Computed values

CaLu2S6Zr [C2/m] by r²SCAN => net magnetic moment μ 0.00 μB/atom
Be2CdTe4Zn [I-4] by r²SCAN => net magnetic moment μ 0.00 μB/atom
K2Na4RaBa2O6 [P-3m1] by r2SCAN+rVV10 => net magnetic moment μ 0.00 μB/atom
ScVO4 (scandium vanadate) [Pnma] by r2SCAN+rVV10 => net magnetic moment μ 0.00 μB/atom
CuLi3Mg4Mo12Na12O48 [R-3] by r²SCAN => net magnetic moment μ 0.00 μB/atom
ordered Sc1.5Al0.5N [P6_3/mmc] by r2SCAN+rVV10 => net magnetic moment μ 0.00 μB/atom
LiLu2I3 [I4/mmm] by r²SCAN => net magnetic moment μ 0.00 μB/atom
C9Cr6HfTi5 [Cm] by r²SCAN => net magnetic moment μ 0.00 μB/atom